According to DD-RSH-CAM with spin-orbit coupling, CaCd₇Te₈ (calcium cadmium telluride) (F4̄3m) has a calculated E_gap of 1.9 eV.